Simulation summary

r2SCAN+U (on a learned potential's structures, which DFT didn't relax again where its forces were small, with any size correction from that potential's own relaxations) predicts that Sr2ZnMoO6 (P21/c) (ion: Sr, by: vacancy, directions: 1) has a migration barrier for vacancy-mediated Sr diffusion of 2.93 eV.